First-principles data

Calculations on monolayer GeSe in the SnS structure (at -2% strain along the zigzag axis with the other axis held, relaxed from a polar start) with r2SCAN+rVV10 (remark: not checked against measurements) yield a shortest Ge-Se bond distance (Ge coordination number 5) of 2.53 Å and a maximum Ge-Se distance for Ge with 5 neighbors of 3.42 Å.